{"formula": "WMoGeSi3", "sg": "P4mm", "case": "under biaxial strain of +0.75% in the (001) plane", "xc": "r²SCAN", "density of states within about 0.2 eV of the Fermi level [states/eV per atom]": 0.077, "energy relative to the unstrained cell [meV/atom]": 2.282, "mean in-plane stress, positive in tension [GPa]": 3.581}
{"formula": "TaMnCoRh", "sg": "I-4m2", "xc": "PET-OMat-S (machine-learned potential)", "remark": "doubtful: it relaxed to a cell whose proportions differ from the given one's by over 8%", "elastic Debye temperature [K]": 305.9}
{"formula": "Ga7AlTe3Se5", "sg": "P3m1", "xc": "r2SCAN+D3(BJ)", "lattice constant a [Å]": 3.877, "lattice constant c [Å]": 32.80, "density [g/cm³]": 5.027, "mean distance to the nearest neighbour [Å]": 2.487, "shortest distance from Te to its first shell of neighbours [Å]": 2.608, "longest distance from Te to its first shell of neighbours [Å]": 2.612}
{"formula": "Ca4Ti3O10", "sg": "I4/mmm", "lab value": "Ca4Ti3O10 (Pbca): formation enthalpy -5671.7 kJ/mol (298 K)", "xc": "N12", "energy of formation [eV per atom]": -3.02}